Calculated properties

crystal & case & method & Zr-Cl distance (bond that the reaction breaks) [Å] & Zr-Cl Mayer bond order (bond that the reaction breaks) & H-F distance (bond that the reaction breaks) [Å] & H-F Mayer bond order (bond that the reaction breaks) & Zr-F distance (bond that the reaction forms) [Å] & Zr-F Mayer bond order (bond that the reaction forms) \\
\hline
gas-phase adduct of ZrCl$_{3}$F with HF preceding protonolysis to ZrCl$_{2}$F$_{2}$ and HCl & singlet state & ωB97X-D3(BJ) & 2.38 & 0.93 & 0.94 & 0.89 & 2.48 & 0.20 \\